DFT results

LiRhO2 (lithium rhodium oxide) (space group I41/amd), substitutional Co impurity at the Li site, sublattice concentration 1/8 by GGA-PBE => substitution energy 4.27 eV